Task: estimate the BEEF-vdW result for the (100) surface plane of Pd3In2As in Cmc2_1 (film 17.4 angstroms in thickness) (remark: doubtful: the cells may differ in a second way, such as a distortion that only some of them made, so their differences needn't come from the stated change).
Answer: density of states within about 0.2 eV of the Fermi level 0.420 states/eV per atom

Task: estimate the DFT-PBEsol result for the (100) surface plane of ordered Zr0.5Ti0.5Si2 in Pmma (film 7.2 angstroms in thickness).
Answer: work function 4.36 eV

Task: estimate the DFT (LDA) result for the (11-20) surface plane of Ba2Pt in R-3m (film 13.5 angstroms in thickness).
Answer: work function 2.56 eV

Q: What does DFT-PBEsol give for a (110) film of Cs2In2As2S (about 12 Å thick (on the ordered crystal's own axes), with Rb for the outermost Cs)?
A: The electron affinity is 2.58 eV.

Task: estimate the BEEF-vdW result for a Ni dopant on a Cu site in L12 Cu3Zn (substituted fraction x = 1/24) (remark: doubtful: it includes the strain energy of another functional's geometry).
Answer: substitution energy -0.14 eV

Task: estimate the DFT-HSE06 result for the (101) surface of Lu2BiO2 in I4/mmm (3.6 Å film) (remark: doubtful: it includes the strain energy of another functional's geometry).
Answer: surface energy 0.87 J/m²

Task: estimate the DFT-r2SCAN result for a Pd dopant on a Ni site in Ni2SiO4 spinel (substituted fraction x = 1/8).
Answer: largest spin moment on one atom 1.687 μB

Task: estimate the BLYP result for neutral antisite Au on the Zn sublattice in TiAuZn2 in Fm-3m (cell size N_atoms = 32).
Answer: density of states within about 0.4 eV of the Fermi level 0.763 states/eV per atom

Task: estimate the DFT-r2SCAN result for an As dopant on a Si site in a sheet of SiP (substituted fraction x = 1/32).
Answer: work function 4.54 eV

Task: estimate the DFT-PBEsol result for Fe8Ir in C2/m.
Answer: net moment 2.13 μB per atom

Task: estimate the DFT-PBEsol result for the (110) surface plane of CaNbRh2 in P4/mmm (film 11.1 angstroms in thickness).
Answer: computed band gap 0.00 eV

Task: estimate the DFT (LDA) result for a nanosheet of SrPb2O2Cl2 in C2/m (1-layer-thick film).
Answer: electron affinity 3.45 eV

Task: estimate the DFT-r2SCAN result for the (010) surface plane of PtPdIn in C2/m (film 4.1 angstroms in thickness) (remark: doubtful).
Answer: density of states within about 0.2 eV of the Fermi level 0.641 states/eV per atom

Task: estimate the LDA+SOC result for an As dopant on an Al site in Cu2Sb-type MnAlGe (substituted fraction x = 1/8).
Answer: density of states within about 0.4 eV of the Fermi level 0.712 states/eV per atom, net spin moment of the cell 15.3 μB and largest spin moment on one atom 1.944 μB

Task: estimate the PBEsol+U result for neutral antisite Cl on the Cu sublattice in bandylite (H4CuBO4Cl) (cell size N_atoms = 44) (remark: doubtful).
Answer: computed gap between filled and empty levels 0.616 eV

Task: estimate the r2SCAN+D3(BJ)-ATM result for neutral antisite Y on the Hf sublattice in MgY2HfO6 in R3 (cell size N_atoms = 40).
Answer: net spin moment of the cell 1 μB and largest spin moment on one atom 0.133 μB

Q: What does DFT-PBEsol give for the (10-11) surface plane of Ni2Se3 in R-3c (film 5.0 angstroms in thickness)?
A: The surface energy is 0.59 J/m².

Q: What does DFT (LDA) give for the (001) surface of Sr2Pb in Pnma (20.2 Å film) (remark: doubtful: it includes the strain energy of another functional's geometry)?
A: The surface energy is 0.70 J/m².

Q: What does DFT-PBEsol give for Y3Pd2Sn3 in P31m?
A: The density of states within about 0.4 eV of the Fermi level is 0.484 states/eV per atom.

Task: estimate the N12 result for the (100) surface plane of Ba2PbF6 in Immm (film 8.6 angstroms in thickness).
Answer: ionization potential 5.92 eV

Q: What does DFT-HSE06 give for ordered Ta0.25Nb0.75O2 in Immm?
A: The computed band gap is 0.00 eV.

Task: estimate the PBEsol+SOC result for the (0001) surface plane of Fe2Al in P-3m1 (film 5.1 angstroms in thickness).
Answer: computed band gap 0.00 eV

Q: What does DFT-HSE06 give for neutral antisite Pt on the Ga sublattice (site 1 of 3) in Sr2PtPd3Ga4 in P-4m2 (cell size N_atoms = 30)?
A: The density of states within about 0.4 eV of the Fermi level is 0.395 states/eV per atom.

Task: estimate the mBEEF result for a neutral N vacancy in CuH3NCl in I2_13 (48 atoms per supercell, pure elements as reference) (remark: doubtful: it includes the strain energy of another functional's geometry).
Answer: defect formation energy 4.36 eV

Q: What does DFT-r2SCAN give for the (100) surface plane of Hg2Zn3S2Te3 in Imm2 (film 8.4 angstroms in thickness)?
A: The computed smallest direct gap is 0.988 eV.

Task: estimate the vdW-DF2 result for the (10-10) surface of Mg3RuPd2Sn3 in P-62m (19.7 Å film).
Answer: work function 4.52 eV

Q: What does optB88-vdW give for an As dopant on a Te site (3-fold site) in rhombohedral Bi2Te3 in R-3m (substituted fraction x = 1/21)?
A: The substitution energy is 1.06 eV.

Task: estimate the r2SCAN+SOC result for the (110) surface plane of Ca3AgIn2 in P4/mmm (film 7.8 angstroms in thickness).
Answer: work function 3.31 eV

Q: What does DFT-HSE06 give for the (001) surface plane of Pd8GaTe2 in P-1 (film 12.7 angstroms in thickness) (remark: doubtful: it includes the strain energy of another functional's geometry)?
A: The surface energy is 0.87 J/m².

Task: estimate the DFT (LDA) result for a nanosheet of InSiS3 in C2/m (2 ML).
Answer: electron affinity 4.74 eV

Task: estimate the optB88-vdW result for Ti6C3N2 in C2/m.
Answer: density of states within about 0.4 eV of the Fermi level 0.366 states/eV per atom

Q: What does DFT-r2SCAN give for the (001) surface plane of ordered Ba0.75Sr0.25 in Cmcm (film 13.7 angstroms in thickness)?
A: The surface energy is 0.35 J/m².